| compound | system | method | remark | result |
|---|---|---|---|---|
| bare W(110) | reaction Ru(PhEt)(Et-chd) → C16H21Ru* + H* (by C-H scission; Ru(PhEt)(Et-chd) = (1-ethyl-1,4-cyclohexadiene)(ethylbenzene)ruthenium), 1.13 nm² cell, gas at 10 Pa | transition-state theory on r2SCAN+rVV10 | this method missed its lab check on sticking probabilities; crowded by its periodic images; the adsorbed molecule has a nearly broken bond | log10 of the net rate per site in s⁻¹ at 150 °C, ignoring competing reactions 4.2; log10 of the net rate per site in s⁻¹ at 250 °C, ignoring competing reactions 4.1; log10 of the net rate per site in s⁻¹ at 350 °C, ignoring competing reactions 4.1; log10 of the net rate per site in s⁻¹ at 450 °C, ignoring competing reactions 4.0 |
| amorphous TiO₂ with 4.1×10¹⁴ OH/cm² | reaction MoCl5 → MoCl4* + Cl* at a full inhibitor layer of bis(dimethylamino)dimethylsilane (bound by SiMe2(NMe2)2 + H* → SiC4H12N* + C2H7N; 2.0 per nm²), in-plane cell area 1.46 nm², pressure of the gas 10 Pa | transition-state theory on r2SCAN+rVV10 | not checked against measurements; in the adsorbed product the ligand only bridges to the surface; one patch of a glass that a learned potential made; the adsorbed precursor is ionized, so this holds only at about one per cell; the product can fall back, so it assumes a further step that takes 1 s; with estimated vibrations | log10 of the net rate per site in s⁻¹ at 250 °C, ignoring competing reactions -6.7; log10 of the net rate per site in s⁻¹ at 400 °C, ignoring competing reactions -8.3; log10 of the net rate per site in s⁻¹ at 550 °C, ignoring competing reactions -9.4 |
| amorphous HfO2 with 6.7 OH per nm² | reaction O-H* + Hf(NMe2)4 → O-Hf(NMe2)3* + HNMe2 (Hf(NMe2)4 = tetrakis(dimethylamido)hafnium) at a full inhibitor layer of chlorotrimethylsilane (bound by SiMe3Cl + H* → SiC3H9* + HCl; 2.5 per nm²), less one molecule per cell,, 1.19 nm² cell, gas at 10 Pa | transition-state theory on r2SCAN+rVV10 | not checked against measurements; from a constrained structure, not a true saddle; one patch of a glass that a learned potential made; with estimated vibrations | log10 of the net rate per site in s⁻¹ at 150 °C, ignoring competing reactions 4.1; log10 of the net rate per site in s⁻¹ at 250 °C, ignoring competing reactions 4.1; log10 of the net rate per site in s⁻¹ at 350 °C, ignoring competing reactions 3.6 |
| W native oxide, modeled as a-WO₃ with 4.1 OH/nm² | reaction Ru(tmm)(CO)3 → C7H5O3Ru* + H* (by C-H scission; Ru(tmm)(CO)3 = tricarbonyl(trimethylenemethane)ruthenium), in-plane cell area 1.46 nm², pressure of the gas 10 Pa | transition-state theory on HSE06-D3(BJ)//r2SCAN+rVV10 | r2SCAN+rVV10 missed its lab check on sticking probabilities; one patch of a glass that a learned potential made; the product can fall back, so it assumes a further step that takes 1 s; with estimated vibrations | log10 of the net rate per site in s⁻¹ at 150 °C, ignoring competing reactions -24.1; log10 of the net rate per site in s⁻¹ at 250 °C, ignoring competing reactions -22.2; log10 of the net rate per site in s⁻¹ at 350 °C, ignoring competing reactions -20.9; log10 of the net rate per site in s⁻¹ at 450 °C, ignoring competing reactions -19.9 |
| clean Cu(111) surface | reaction Ru(tmm)(CO)3 → Ru(CO)3* + tmm* (Ru(tmm)(CO)3 = tricarbonyl(trimethylenemethane)ruthenium) at a full inhibitor layer of benzenethiol (bound by PhSH → C6H5S* + ½ H2; 5.4 per nm²), less one molecule per cell,, in-plane cell area 1.48 nm², pressure of the gas 10 Pa | transition-state theory on r2SCAN+rVV10 | not checked against measurements; a lower path may exist; from a constrained structure, not a true saddle; includes a rearrangement of the surface; the final products' energy is unknown; the inhibitors move aside, over an unknown barrier; the top may be a constrained point on the way into the layer; with estimated vibrations | log10 of the net rate per site in s⁻¹ at 150 °C, ignoring competing reactions -45.1; log10 of the net rate per site in s⁻¹ at 250 °C, ignoring competing reactions -36.6; log10 of the net rate per site in s⁻¹ at 350 °C, ignoring competing reactions -30.8 |
| amorphous Si₃N₄ surface with 4.3 NH₂ nm⁻² and 4.3 NH nm⁻² | reaction [C5H7O2]* + Ru(chd)(CO)3 → [C5H7O2]Ru(chd)(CO)2* + CO (Ru(chd)(CO)3 = tricarbonyl(1,3-cyclohexadiene)ruthenium) at a full inhibitor layer of acetylacetone (enol) (bound by Hacac + NH2* → C5H7O2* + NH3; 3.4 per nm²), less one molecule per cell,, in-plane cell area 1.16 nm², pressure of the gas 10 Pa | transition-state theory on ωB97M-V//r2SCAN+rVV10 | not checked against measurements; a lower path may exist; from a constrained structure, not a true saddle; its edge-sharing tetrahedra may be unusually reactive; one patch of a glass that a learned potential made; the separated products may be too high; the slab has a lower form; with estimated vibrations | log10 of the net rate per site in s⁻¹ at 150 °C, ignoring competing reactions -14.0; log10 of the net rate per site in s⁻¹ at 250 °C, ignoring competing reactions -11.5; log10 of the net rate per site in s⁻¹ at 350 °C, ignoring competing reactions -9.7 |
| hydroxylated m-ZrO₂(1̄11) with 4.5 bridging OH/nm² | reaction O-H* + MoO2Cl2 → O-MoO2Cl* + HCl at a full inhibitor layer of (dimethylamino)trimethylsilane (bound by SiMe3(NMe2) + H* → SiC3H9* + C2H7N; 3.0 per nm²), in-plane cell area 1.33 nm², pressure of the gas 10 Pa | transition-state theory on optB88-vdW//r2SCAN+rVV10 | not checked against measurements; from a constrained structure, not a true saddle; the top may be a constrained point on the way into the layer; with estimated vibrations | log10 of the net rate per site in s⁻¹ at 250 °C, ignoring competing reactions -10.0; log10 of the net rate per site in s⁻¹ at 400 °C, ignoring competing reactions -8.1; log10 of the net rate per site in s⁻¹ at 550 °C, ignoring competing reactions -6.8 |
| amorphous Al2O3 with 7.2 OH per nm² | reaction C4H11Si* + H* → C4H10 + H2Si* at a full inhibitor layer of butylsilane (bound by SiH3(nBu) + H* → SiC4H11* + H2; 2.7 per nm²), 1.11 nm² cell | transition-state theory on HSE06-D3(BJ)//r2SCAN+rVV10 | r2SCAN+rVV10 missed its lab check on layers' densities and losses; one patch of a glass that a learned potential made; the loss may only thin the layer; the slab has a lower form; with estimated vibrations | log10 of the net rate per site in s⁻¹ at 150 °C, ignoring competing reactions -8.1; log10 of the net rate per site in s⁻¹ at 250 °C, ignoring competing reactions -4.1; log10 of the net rate per site in s⁻¹ at 350 °C, ignoring competing reactions -1.4; log10 of the net rate per site in s⁻¹ at 450 °C, ignoring competing reactions 0.6 |
| clean Ru(0001) surface | reaction Ru(tmm)(CO)3 → C7H5O3Ru* + H* (by C-H scission; Ru(tmm)(CO)3 = tricarbonyl(trimethylenemethane)ruthenium) at a full inhibitor layer of isopropanol (bound by iPrOH → C3H7O* + ½ H2; 3.8 per nm²), in-plane cell area 1.57 nm², pressure of the gas 10 Pa | transition-state theory on rev-vdW-DF2//r2SCAN+rVV10 | not checked against measurements; assumes that the H is carried off; with estimated vibrations | log10 of the net rate per site in s⁻¹ at 150 °C, ignoring competing reactions -9.0; log10 of the net rate per site in s⁻¹ at 250 °C, ignoring competing reactions -7.5; log10 of the net rate per site in s⁻¹ at 350 °C, ignoring competing reactions -6.5 |
| methylated amorphous SiO2 (a model of SiOCH), with 2.8 Si-CH3 and 1.4 OH per nm² | reaction OH* + nPrCOOH → C4H7O2* + H2O (nPrCOOH = butanoic acid), 1.45 nm² cell, gas at 10 Pa | transition-state theory on optB88-vdW//r2SCAN+rVV10 | r2SCAN+rVV10 missed its lab check on sticking probabilities; one patch of a glass that a learned potential made; the slab may have a lower form | log10 of the net rate per site in s⁻¹ at 150 °C, ignoring competing reactions 1.4; log10 of the net rate per site in s⁻¹ at 250 °C, ignoring competing reactions 0.8; log10 of the net rate per site in s⁻¹ at 350 °C, ignoring competing reactions 0.4; log10 of the net rate per site in s⁻¹ at 450 °C, ignoring competing reactions 0.2 |
| (NH₂ + H)/Si(100)-(2×1) (1 NH₂ and 1 H per dimer, all NH₂ on the same side of the row) | reaction Si-H* + aniline → Si-NHPh* + H2, in-plane cell area 1.18 nm², pressure of the gas 10 Pa | transition-state theory on HSE06-D3(BJ)//r2SCAN+rVV10 | r2SCAN+rVV10 missed its lab check on sticking probabilities; with estimated vibrations | log10 of the net rate per site in s⁻¹ at 150 °C, ignoring competing reactions -15.7; log10 of the net rate per site in s⁻¹ at 250 °C, ignoring competing reactions -13.0; log10 of the net rate per site in s⁻¹ at 350 °C, ignoring competing reactions -11.2; log10 of the net rate per site in s⁻¹ at 450 °C, ignoring competing reactions -9.8 |
| amorphous Ta₂O₅ with 4.7×10¹⁴ OH/cm² | reaction [C4H9O3P]H* + HfCl4 → [C4H9O3P]HfCl3* + HCl at a full inhibitor layer of butylphosphonic acid (bound by BuPO3H2 + OH* → PC4H10O3* + H2O; 4.7 per nm²), in-plane cell area 1.27 nm², pressure of the gas 10 Pa | transition-state theory on ωB97M-V//r2SCAN+rVV10 | not checked against measurements; one patch of a glass that a learned potential made; the slab has a lower form; with estimated vibrations | log10 of the net rate per site in s⁻¹ at 150 °C, ignoring competing reactions -2.5; log10 of the net rate per site in s⁻¹ at 250 °C, ignoring competing reactions -2.3; log10 of the net rate per site in s⁻¹ at 350 °C, ignoring competing reactions -2.1 |